Computed values

When BaMoWO6 [P312] is calculated with vdW-DF-C09 (remark: doubtful: it includes the strain energy of another functional's geometry), the mixing enthalpy with respect to P-31m BaW2O6 and P-31m BaMo2O6 is -34.24 meV per atom.